DFT results

Si2Ti (space group Fddd, #70), substrate-free layer, 1.24 nm thick, parallel to the (010) plane, with a the shortest axis and c the longest, 18 atomic layers, both faces Si-terminated and cut 0.72 Å above the next Ti layer, with 4.9 N atoms/nm² adsorbed in an ordered layer on the top face, 300 K, current along [10-1] by RPBE on rescaled r2SCAN geometries (remark: not checked against measurements; partly reconstructed from the ideal cut) => ballistic conductance per width 5.59 G₀/nm, ballistic conductance per cross-sectional area 0.347 ×10¹⁵ S/m², ratio to the bulk's ballistic conductance per area 0.604, ratio to the bulk's conductivity (at the same constant relaxation time) 0.439, ratio to the clean film's ballistic conductance (along the same crystal direction) 0.761
(111) face of bare silver, ordered monolayer of the phosphonic acid C2H7O3P (R-PO(OH)2 → RPO3H* + ½ H2, R = ethyl), 4.63 molecules per nm², 1 per cell by r2SCAN+rVV10 on rev-vdW-DF2 geometries (remark: this kind of calculation missed its lab check; such changes were mostly too negative) => change in work function on coating -0.78 eV
argutite (GeO2), palladium-on-germanium substitution (Pd(Ge)), charge -1, spin 1/2, about C2h symmetry, nucleus: O with 3 Ge at 1.84 to 1.90 Å, 4.4 Å from the atom with the most spin, mean of 2 alike by HSE06 => principal ¹⁷O hyperfine value (smallest in size) -17.2 MHz, principal ¹⁷O hyperfine value (middle in size) -17.3 MHz, principal ¹⁷O hyperfine value (largest in size) -22.9 MHz, core-polarization part of the isotropic ¹⁷O hyperfine coupling 1.07 MHz
amorphous-phase ZrSiO4, reaction Si-O + H2 → Si-H + H-O of one molecule with one Si-O bond, at one 1.59 Å bond picked for a low transition state, with the attacked Si bonded to 4 O, and the leaving O to 1 Si and 1 Zr at an angle of 126° to the bond, before the molecule comes by r2SCAN+rVV10 (remark: a learned potential made the glass) => Bader charge of the attacked Si 3.23 e, Bader charge of the leaving O -1.49 e
W (space group Im-3m, #229), ordered Si-for-W substitution (1 per 16 W sites), neutral W15Si cell of symmetry Pm-3m, in tension along [100], other stresses relaxed by r2SCAN => strain energy (at 1% tensile strain) 1.9 meV/atom, strain energy (at 2.5% tensile strain) 11.3 meV/atom, strain energy (at 5% tensile strain) 42.2 meV/atom, strain energy (at 7.5% tensile strain) 87.7 meV/atom, strain energy (at 10% tensile strain) 142.2 meV/atom, strain energy (at 12.5% tensile strain) 200.5 meV/atom
amorphous GaZnO_x (Ga/Zn = 1/2), Zn atom (with a share of the trapped electrons; neighbours O at 1.90 and 2.13 Å; nearest metal Zn at 2.38 Å; 1.71 Å from the defect) at an O vacancy with one H 4.0 Å away (charge -1; as H on metal; the missing O was bonded to 1 Ga and 2 Zn; the metals nearest to the vacant site are Zn at 1.4 Å, Zn at 1.7 Å, Ga at 2.1 Å, Ga at 3.1 Å and Zn at 3.2 Å) by HSE06 ΔSCF on r2SCAN geometries (remark: not checked against measurements; a learned potential made the glass; metals trap two of the electrons, and in HSE06 such forms are almost never as stable as charge +1; without the cell's charged background, about 0.2 eV higher per unit of positive charge) => core-level Zn 2p binding-energy shift (relative to its element's mean in the defect-free film) -0.03 eV
MgSe4Zn3 (space group P-43m, #215), tungsten-on-magnesium substitution (W(Mg)), an ordered alloy by r2SCAN with HSE06 band edges => lowest stable charge 0.00 e
freestanding (111)-oriented cubic fluorite CeO2 (Fm-3m) film 5 cation layers thick, with 3 × (O replaced by NH) on each face per 51 Å² cell by r2SCAN+rVV10 (remark: not checked against measurements) => mean bond length of NH bound to 3 cations (at the surface) 2.44 Å, mean Bader charge of NH bound to 3 cations (at the surface) -1.06 e, mean bond length of O bound to 3 cations (at the surface) 2.32 Å, mean Bader charge of O bound to 3 cations (at the surface) -1.21 e, mean bond length of O bound to 4 cations (at the surface) 2.35 Å, mean Bader charge of O bound to 4 cations (at the surface) -1.19 e
hydroxylated (0001) slab of wurtzite ZnO (bridging OH: 5.6 nm⁻²), surface O atom (bonded to H and Zn, and to In of the adsorbate; donating an H bond to O; 0.5 Å above the adsorbate-free surface's top heavy atom) beside the adsorbed product of the step O-H* + InEt3 → O-InEt2* + C2H6, coverage 0.92 per nm² by PBEsol ΔSCF on r2SCAN+rVV10 geometries (remark: its lab check passed, but had no case like this; the slab has an unscreened polarization field; the slab's own field lowers the top's lines by roughly 0.2 eV against the substrate's; the product may have lower forms) => core-level O 1s binding energy (from the vacuum level of the adsorbate-free surface, calibrated to one measured line) 534.14 eV, core-level O 1s binding-energy shift (relative to the substrate's own line) 0.62 eV
gaseous Co(CH3NC(CH2)NCH3)(Me-amd), Me-amd: N,N'-dimethylacetamidinate by PW6B95-D3(BJ)//ωB97X-D3(BJ) (remark: a ground state's spin is unsure) => energy of the triplet relative to the quintet -14.2 kJ/mol
hafnon (HfO4Si), titanium-yttrium pair (Ti(Hf)–Y(Hf)), charge 0, spin 1/2, about C1 symmetry, nucleus: Si with 4 O at 1.58 to 1.67 Å, 1.67 Å from the atom with the most spin by DD-PBE0 on HSE06 geometries (remark: the isotropic part lacks core polarization) => isotropic ²⁹Si hyperfine coupling a 18.8 MHz, axial ²⁹Si hyperfine coupling b (A∥ = a + 2b) -0.76 MHz
Zn on Hf's site near the interface of amorphous HfO2 on amorphous In3GaZn2O8, 2.5 Å into the amorphous HfO2 from interface 2, at a site bonded to 7 O, Fermi level at the VBM of amorphous In3GaZn2O8, against hcp Zn and hcp Hf by HISS (remark: one site in one model; includes a wider rearrangement of the stack; a hybrid's energy for a metal is a doubtful reference; not checked against measurements) => formation energy (charge 0) 9.79 eV
monoclinic HfO2 (space group P21/c), Pd on Hf's site, charge -3, spin 1/2, about C1 symmetry, nucleus: Hf with 7 O at 1.95 to 2.29 Å, 3.67 Å from the atom with the most spin by r2SCAN on HSE06 geometries => net spin on the atom (in its Voronoi cell) 0.009 electrons
splitting of surface-bound MoBr4 into adsorbed MoBr3 and one bromine adatom on the silicon-terminated (110) face of Mo3Si precovered with 5.9 iodine atoms per square nanometer, 1.35 nm² cell by harmonic transition-state theory on r2SCAN+rVV10//rev-vdW-DF2 (remark: the same calculation in rev-vdW-DF2 missed its lab check on clean surfaces' barriers; an adsorbed state may be short-lived; may be too fast, as any rise to the separated fragments isn't counted) => log10 of the forward rate constant in s⁻¹ (200 °C) 4.6, log10 of the forward rate constant in s⁻¹ (300 °C) 5.8, log10 of the forward rate constant in s⁻¹ (400 °C) 6.6
a-ZrO2/a-Al2O3 stack, O atom (bonded to 2 Al at 1.73 to 1.76 Å with an angle of 115°; 3.3 Å from the defect's centre; 4.7 Å into the amorphous Al2O3 from the other interface) at an O vacancy (charge 0; 5.2 Å into the amorphous Al2O3 from the interface) in a stack by HSE06 ΔSCF (remark: atoms' shifts narrowly missed their lab check; one small model of the interface; includes this model's interface dipole) => core-level O 1s binding-energy shift (relative to the mean line inside the amorphous ZrO2 without the defect) 0.25 eV
interstitial Ag in organosilicate glass (SiCOH) with a CH3/Si ratio of 2/3, mean over cells' lowest sites by DD-PBE0 on r2SCAN geometries (remark: not checked against measurements; the glass is a bond-switching model; this method may prefer other sites) => transition level above valence band (+2/+1) 1.04 eV